## Sn3SiGe4 (Amm2), neutral Ge-on-Sn antisite (next to 2 Ge and 2 Sn), 32-atom cell
LDA results
mean density of states in a window of roughly ±0.4 eV centred on EF: 0.094 states/eV per atom